First-principles data

Formula & Symmetry & Case & Method & Remark & Result \\
\hline
CrInSe$_{3}$ & No. 36 & - & rev-vdW-DF2 & - & volume 23.6 Å³/atom \\
rhombohedral barium bismuth oxide (11-20) & No. 148 & 12.4 Å thick film & HSE06 & - & surface energy 0.51 J/m2 \\
SrHN & Cmcm & - & PBEsol & - & calculated band gap 1.18 eV \\
half-Heusler MgPdSb (110) & - & 15.5 Å thick film & HISS & - & work function 4.57 eV \\
Y$_{2}$Zn$_{3}$ & No. 63 & - & HSE06 & doubtful: it includes the strain energy of another functional's geometry & energy of formation -0.38 eV/atom \\
CaPt$_{2}$Ga$_{2}$ & No. 129 & point defect V$_{Ca}^{0}$, periodic cell with 30 atoms & r2SCAN & - & density of states within about 0.4 eV of the Fermi level 0.397 states/eV per atom \\
La2Ni2AsP & P-6m2 & (11-20) surface, 8.1 Å film & GAM & doubtful: so small a gap may close between the k-points & calculated band gap 0.05 eV \\
WMoSSe3 & Pm & sheet, 1 layer & rev-vdW-DF2 & - & calculated smallest direct gap 1.506 eV \\
Ti$_{3}$Co$_{2}$Pd$_{2}$As$_{4}$ & No. 6 & - & r2SCAN & - & density of states within about 0.4 eV of the Fermi level 0.632 states/eV per atom \\
Ta$_{3}$W$_{2}$Mo (010) & No. 65 & 6.8 Å thick film & r2SCAN+SOC & - & density of states within about 0.2 eV of the Fermi level 0.933 states/eV per atom \\
ordered Pd$_{5}$Zn$_{0.75}$Cd$_{0.25}$ & No. 139 & - & MACE-MPA-0 (machine-learned potential) & - & bulk modulus 144 GPa \\
Ag$_{2}$In (100) & No. 62 & 11.9 Å thick film & HISS & doubtful & density of states within about 0.2 eV of the Fermi level 0.307 states/eV per atom \\
Ti$_{5}$V$_{3}$C$_{2}$N$_{2}$ (010) & No. 8 & 3.4 Å thick film & HSE06 & - & density of states within about 0.2 eV of the Fermi level 0.626 states/eV per atom \\
HfTiNbN$_{3}$ & No. 156 & - & MACE-MPA-0 (machine-learned potential) & - & volume 10.8 Å³/atom \\
Ir$_{3}$Se$_{2}$Te$_{4}$ (110) & No. 12 & 11.6 Å thick film & LDA & - & density of states within about 0.2 eV of the Fermi level 0.411 states/eV per atom \\
InGa2As3 & Pmm2 & - & PBE0 & - & calculated widest gap near the Fermi level 1.491 eV; calculated gap between filled and empty levels 1.491 eV \\